DFT results

| compound | symmetry | theory | reflectance at 450 nm [%] | reflectance at 550 nm [%] | reflectance at 633 nm [%] | reflectance at 650 nm [%] |
|---|---|---|---|---|---|---|
| LaRh4Sn6 | I-42m | r²SCAN | 51 | 52 | 50 | 50 |
| Sc3CSbN | P-3m1 | r²SCAN | 39 | 50 | 53 | 53 |
| LaAsS | I4/mmm | r²SCAN | 29 | 27 | 55 | 57 |
| La5SrAs6 | C2/m | r2SCAN+rVV10 | 27 | 28 | 29 | 29 |
| Au5Sb3 | P4/mmm | r²SCAN | 74 | 77 | 80 | 80 |
| Zn4Y3Ge4 | Immm | r²SCAN | 49 | 48 | 52 | 53 |
| BaIrSb2 | R-3m | r2SCAN+rVV10 | 37 | 39 | 35 | 34 |
| L10 ZnPd | - | r²SCAN | 48 | 53 | 64 | 66 |
| rocksalt HoSe | Fm-3m | r²SCAN | 26 | 64 | 80 | 82 |
| GaRuNi6 | Fmmm | r²SCAN | 64 | 66 | 68 | 69 |
| Sn2AuBa2 | C2/m | r²SCAN | 41 | 46 | 44 | 44 |
| Mg5CuAg6 | Immm | r²SCAN | 76 | 63 | 73 | 76 |
| LaCu2Sn | P63/mmc | r²SCAN | 49 | 51 | 50 | 50 |
| L12 Pd3Mn | - | r²SCAN | 61 | 61 | 57 | 58 |
| PuMn2Si2 | I4/mmm | r²SCAN | 49 | 50 | 53 | 53 |
| V4Cr3Pt | P4/mmm | r²SCAN | 59 | 57 | 54 | 55 |
| AlCuAu2 | I-4m2 | r²SCAN | 58 | 65 | 69 | 69 |
| PdCu2SiTe4 | I-42m | r2SCAN+rVV10 | 28 | 24 | 27 | 29 |
| Bi5Y | Cmmm | r2SCAN+rVV10 | 68 | 72 | 74 | 73 |
| Sn4IrRh3 | Pm | r²SCAN | 49 | 55 | 57 | 57 |
| Mg5Bi2 | C2/c | r2SCAN+rVV10 | 66 | 63 | 65 | 65 |
| Al9Pd2Mg3 | Immm | r²SCAN | 74 | 69 | 69 | 69 |
| MgPd3Au12 | P4/mmm | r²SCAN | 53 | 54 | 63 | 65 |
| Rh2NiCr2 | C2/m | r²SCAN | 67 | 70 | 70 | 71 |